Computed values

Task: estimate the vdW-DF-C09 result for a 2D slab of ZrSSe (remark: doubtful).
Answer: electron affinity χ 5.13 eV

Task: estimate the PBE result for LuGaO<sub>3</sub> [P6<sub>3</sub>/mmc] (-2.4% biaxial strain in (11-20), no Poisson relaxation).
Answer: ⟨σ<sub>∥</sub>⟩ (tension positive) -10.33 GPa